Calculated properties

| compound | lab value | functional | result |
|---|---|---|---|
| orthorhombic PbCl2(001) with an orthorhombic BaCl2(001) overlayer | - | r2SCAN+rVV10 with HSE06 band edges | barrier height for holes going from BaCl2 to PbCl2 0.0950 eV; barrier height for electrons going from PbCl2 to BaCl2 2.09 eV |
| cubic ZnGa2O4(110) with a cubic SrF2(110) overlayer | - | r2SCAN+rVV10 with HSE06 band edges | barrier height for holes going from SrF2 to ZnGa2O4 -1.64 eV; barrier height for electrons going from ZnGa2O4 to SrF2 3.01 eV |
| cubic GaSb(110) with a cubic Mg2Ge(110) overlayer | - | r2SCAN+rVV10 with HSE06 band edges | barrier height for holes going from Mg2Ge to GaSb 0.0222 eV; barrier height for electrons going from GaSb to Mg2Ge -0.171 eV |
| cubic MgSe2(100) with a γ-AgI(100) overlayer | - | r2SCAN+rVV10 with HSE06 band edges | barrier height for holes going from AgI to MgSe2 -0.0108 eV; barrier height for electrons going from MgSe2 to AgI -0.400 eV |
| cubic Cu3NbSe4(110) with a cubic BaSnO3(110) overlayer, fit 2 | - | r2SCAN+rVV10 with HSE06 band edges | barrier height for holes going from BaSnO3 to Cu3NbSe4 -2.44 eV; barrier height for electrons going from Cu3NbSe4 to BaSnO3 -2.00 eV |
| P63mc ZnO(10-10) on F-43m BeS(110) | - | r2SCAN+rVV10 with HSE06 band edges | barrier height for holes going from ZnO to BeS -0.425 eV; barrier height for electrons going from BeS to ZnO -1.98 eV |
| C2/m Al2O3(100) on Fd-3m Si(110) | the interface of Si with Al2O3: valence band offset = 3.03 eV (Si's edge is the higher, film, on H-terminated p-Si(100), XPS), conduction band offset = 2.2 eV (Al2O3's edge is the higher, film, atomic layer deposited oxide with 7.0 eV gap) | r2SCAN+rVV10 with HSE06 band edges | barrier height for holes going from Al2O3 to Si -2.28 eV; barrier height for electrons going from Si to Al2O3 3.24 eV |
| Fm-3m SrF2(110) on C2/c ZrMo2O8(001) | - | r2SCAN+rVV10 with HSE06 band edges | barrier height for holes going from SrF2 to ZrMo2O8 -1.13 eV; barrier height for electrons going from ZrMo2O8 to SrF2 3.61 eV |
| hexagonal InGaO3(0001) with a hexagonal BN(0001) overlayer | - | r2SCAN+rVV10 with HSE06 band edges | barrier height for holes going from BN to InGaO3 2.74 eV; barrier height for electrons going from InGaO3 to BN 4.96 eV |
| P42/mnm SnO2(110) on Pmn21 AgCd2GaS4(100) | - | r2SCAN+rVV10 with HSE06 band edges | barrier height for holes going from SnO2 to AgCd2GaS4 -2.06 eV; barrier height for electrons going from AgCd2GaS4 to SnO2 -1.43 eV |
| tetragonal ZrO2(101) with an orthorhombic Y3TaO7(110) overlayer | - | r2SCAN+rVV10 with HSE06 band edges | barrier height for holes going from Y3TaO7 to ZrO2 0.738 eV; barrier height for electrons going from ZrO2 to Y3TaO7 0.111 eV |
| rhombohedral MgB9N(0001) with a tetragonal NiF2(101) overlayer | - | r2SCAN+rVV10 with HSE06 band edges | barrier height for holes going from NiF2 to MgB9N -2.10 eV; barrier height for electrons going from MgB9N to NiF2 1.53 eV |